DFT results

formula  space group  system  theory  energy relative to the unstrained cell [meV/atom]  mean in-plane stress, positive in tension [GPa]
orthorhombic Bi2SiO5  Cmc21  under biaxial strain of -1.5% in the (100) plane, other dimensions fixed  PBEsol  3.767  -3.066
KHI2  I4/mcm  under biaxial strain of +3% in the (001) plane, other dimensions fixed  PBEsol+D3(BJ)  6.008  1.129